First-principles data

Within PET-OMAD-S+D3(BJ) (machine-learned potential), Zn5In2Te8 (I-4m2) is found to have a bulk elastic modulus of 42 GPa.